MACE-MPA-0 (machine-learned potential) gives rhombohedral KBiO2 [R-3m, rhombohedral] (remark: without LO-TO splitting) a highest zone-center phonon of 360 cm⁻¹.